Simulation summary

With DFT (r2SCAN), we obtain for FeCoRh2As4 (Cc) a mean Co–neighbor distance (10 nearest neighbors) of 2.632 Å and a mean Fe–neighbor distance (10 nearest neighbors) of 2.627 Å.